[r²SCAN] in-plane Au diffusion at the Rh(111)/TiN(111) coincidence interface (Ti-terminated TiN), 16:13 coincidence cell, rotation angle 13.9°, TiN strained by -0.4% and -0.4% (remark: this method missed its lab check; an idealized interface; metastable, as the host can rebuild around the defect): ΔE for moving the solute from its most stable bulk Rh site to the segregation site (negative = downhill) = -0.33 eV
[GGA-PBEsol] silicon grain boundary diffusion in fcc rhodium at the Σ9 (114)[1-10] symmetric tilt GB (remark: the same calculation in r2SCAN missed its lab check): ΔE for moving the solute from its most stable bulk Rh site to the segregation site (negative = downhill) = -0.42 eV